transition-state theory on RPBE with r²SCAN+rVV10's prefactor run on individual Ta adatom on Cu(110) at +3% (tensile) in-plane biaxial strain (remark: not checked against measurements; the adatom is metastable, as it's lower once it enters or rearranges the surface; the prefactor is assumed, and may be tenfold off; only a scale, as the barrier is under 3 kT) finished: single-path rate of place exchange between adatom and surface atom at 25 °C = 1.1e+11 s⁻¹, single-path rate of place exchange between adatom and surface atom at 100 °C = 2e+11 s⁻¹, single-path rate of place exchange between adatom and surface atom at 250 °C = 3.9e+11 s⁻¹, single-path rate of place exchange between adatom and surface atom at 400 °C = 5.6e+11 s⁻¹